Calculated properties

According to DFT-r2SCAN, Co$_2$Ni$_7$ (P-31m, #162) has a cell volume per atom of 10.5 Å^3/atom.
At the r2SCAN+rVV10 level, Cs$_3$TeSe (P-6, #174) shows a bulk modulus of 14 GPa.
At the r2SCAN+rVV10 level, C$_4$H$_8$GeO$_8$ (P2$_1$/c, #14) shows an elastic constant C$_{11}$ of 75.0 GPa, an elastic constant C$_{12}$ of 19.6 GPa, an elastic constant C$_{13}$ of 9.9 GPa, an elastic constant C$_{22}$ of 45.3 GPa, an elastic constant C$_{23}$ of 15.1 GPa and an elastic constant C$_{33}$ of 30.6 GPa.
At the DFT-r2SCAN level, CuCo$_4$FeSe$_8$ (F-43m, #216) shows a V$_{zz}$ at the Cu nucleus of -0.039 ×10²¹ V/m², a copper electric field gradient (EFG) asymmetry parameter of 0.00, an absolute value of the nuclear quadrupole coupling constant of copper of 0.208 MHz, a highest Cu NQR frequency of 0.104 MHz, a V$_{zz}$ at the Co nucleus of -2.23 ×10²¹ V/m² and a cobalt electric field gradient (EFG) asymmetry parameter of 0.00.
At the r2SCAN+rVV10 level, CsUH$_2$Br$_8$ (P-1, #2) shows an effective mass of electrons of 25.00 m₀.
According to r2SCAN shifted to the HSE06 gap, Li$_2$Sn(OH)$_6$·2H$_2$O (P2$_1$/c, #14) has a refractive index n (λ → ∞) of 1.55, an ion-clamped dielectric constant of 2.40, a n(589 nm) of 1.56, a double refraction at long wavelengths of 0.011, a birefringence Δn at 589 nm of 0.012 and an Abbe number V$_d$ of 65.
According to DFT-r2SCAN, Y2CoAuAl4 (Amm2) has an elastic constant C$_{44}$ of 51.2 GPa, an elastic constant C$_{55}$ of 60.8 GPa and an elastic constant C$_{66}$ of 97.5 GPa.
According to DFT-r2SCAN, FrAsTeO$_6$ (P312, #149) has a theoretical band gap of 3.57 eV.
According to DFT-HSE06, Eu2PuMoO6 (C2/m) has a theoretical direct band gap of 0.09 eV.
According to r2SCAN+rVV10, KTaS$_4$ (C2/c, #15) has a cell volume per atom of 25.7 Å^3/atom.
According to DFT-r2SCAN, Ba$_6$SnNb$_4$O$_{18}$ (R-3m, #166) has an average volume of barium atoms by Bader partitioning of 21.7 Å3, an average volume of tin atoms by Bader partitioning of 9.7 Å3, an average volume of niobium atoms by Bader partitioning of 9.2 Å3 and an average volume of oxygen atoms by Bader partitioning of 13.3 Å3.
According to r2SCAN shifted to the HSE06 gap, Sr(OH)$_2$ (Pnma, #62) has an a-axis refractive index at 589 nm of 1.61, an index of refraction along b at a wavelength of 589 nm of 1.61 and a n (E ∥ c, λ = 589 nm) of 1.62. In the lab, it shows a refractive index of 1.599 (at 589 nm, middle principal value).
According to DFT-r2SCAN, La$_8$Co$_2$Ni (Cm, #8) has a worst-axis ρ$_{0λ}$ of 42.8 ×10⁻¹⁶ Ω m².
According to DFT-r2SCAN, Pd$_8$AgGa$_2$ (C2/m, #12) has a perceptual lightness L* of 81, a redness (a*) of 1, a CIELAB b* (+ yellow, − blue) of 4 and a C* value in CIELAB color space of 4.
According to DFT-r2SCAN, Sr$_3$ScZn$_4$ (P4/mmm, #123) (remark: metallic, and in good metals electrons carry most of the heat) has a bulk modulus divided by modulus of rigidity of 1.57, a speed of longitudinal sound waves of 3.84 km/s, a shear sound velocity of 2.25 km/s, a mean sound velocity v$_m$ of 2.50 km/s, a Debye characteristic temperature of 251 K and a lower limit of lattice thermal conductivity of 0.53 W/mK.
According to DFT-r2SCAN, BaGe$_7$P$_{12}$ (R-3, #148) has an average volume of barium atoms by Bader partitioning of 29.3 Å3, an average volume of germanium atoms by Bader partitioning of 16.7 Å3 and an average volume of phosphorus atoms by Bader partitioning of 24.2 Å3.
At the DFT-r2SCAN level, Y2Pd3P (Fmmm) shows a cell volume per atom of 19.6 Å^3/atom.
According to r2SCAN+U, Mn$_{15}$O$_{20}$Br$_6$ (Fm-3m, #225) has a bulk modulus of 129 GPa.
At the DFT-r2SCAN level, HfTiN (C2/m, #12) shows a cell volume per atom of 14.0 Å^3/atom.
At the r2SCAN+U level, AgMgVCl$_6$ (P-31c, #163) shows a ⟨q$_{Bader}$⟩(Ag) of 0.68 e, a ⟨q$_{Bader}$⟩(Mg) of 1.74 e, a ⟨q$_{Bader}$⟩(V) of 1.79 e and a ⟨q$_{Bader}$⟩(Cl) of -0.70 e.
According to r2SCAN+U, MgZnMnF$_6$ (P-31c, #163) has a theoretical direct band gap of 4.08 eV.
According to r2SCAN+U+rVV10, Rb$_3$VBr$_7$ (Cm, #8) has a hole effective mass at 6 degrees from the crystallographic a direction of 2.1 m₀, a hole effective mass along [010] of 2.8 m₀ and a hole effective mass at 6° from the normal to the ab plane of 7.6 m₀.
According to r2SCAN+rVV10 shifted to the HSE06 gap, ZnF6 (P-1) has a refractive index n (λ → ∞) of 1.59, an ion-clamped dielectric constant of 2.52, a n(589 nm) of 1.63, a double refraction at long wavelengths of 0.600, a birefringence Δn at 589 nm of 0.683 and an E$_{onset}$ (direct absorption, α = 1/μm) of 3.80 eV.
At the DFT-HSE06 level, KTl$_2$In$_3$F$_{12}$ (R-3m, #166) shows a theoretical direct band gap of 5.29 eV, a theoretical band gap including spin-orbit coupling of 5.10 eV and a theoretical smallest same-k valence-to-conduction gap with SOC of 5.25 eV.
According to r2SCAN+rVV10, P$_2$N$_7$H$_{12}$Cl (P-1, #2) has an average volume of phosphorus atoms by Bader partitioning of 3.4 Å3, an average volume of nitrogen atoms by Bader partitioning of 17.6 Å3, an average volume of hydrogen atoms by Bader partitioning of 3.3 Å3 and an average volume of chlorine atoms by Bader partitioning of 33.1 Å3.
According to DFT-r2SCAN, Ni$_2$AuGe$_4$ (R-3m, #166) has a bulk modulus of 122 GPa.
According to DFT-HSE06, Cs$_6$Au$_2$HCl$_3$ (C2/m, #12) has a theoretical direct band gap of 3.36 eV, a theoretical band gap including spin-orbit coupling of 3.31 eV and a theoretical smallest same-k valence-to-conduction gap with SOC of 3.31 eV.
At the DFT-r2SCAN level, Sr$_2$ScMg$_3$Sn$_4$ (P-4m2, #115) shows an average volume of strontium atoms by Bader partitioning of 22.7 Å3, an average volume of scandium atoms by Bader partitioning of 15.0 Å3, an average volume of magnesium atoms by Bader partitioning of 8.2 Å3 and an average volume of tin atoms by Bader partitioning of 50.0 Å3.
At the DFT-r2SCAN level, LaYSc$_6$ (P-6m2, #187) shows an unscreened plasma frequency of 2.20 eV, a root-mean-square Fermi velocity of 2.10 ×10⁵ m/s, a figure of merit ρ$_{0λ}$ of 24.5 ×10⁻¹⁶ Ω m², a min. plasma freq. of 1.60 eV, a largest intraband plasma frequency of 3.06 eV and a figure of merit ρλ along the optimal transport axis of 14.6 ×10⁻¹⁶ Ω m².
According to DFT-r2SCAN, La2MgAl (Fm-3m) has an ε$_1$ at 633 nm of -3.2 and an optical dielectric constant (imaginary part, 633 nm) of 27.
According to DFT-r2SCAN, Sc$_6$P$_2$TeSe$_3$ (C2/m, #12) has a bandwidth of hyperbolic dispersion of 0.00 eV and a ⟨ε$_2$^inter⟩ (800–2500 nm) of 23.
According to DFT-r2SCAN, CaMgTe$_2$ (Pmmn, #59) has a bandgap (r2SCAN, SOC not included) of 2.10 eV.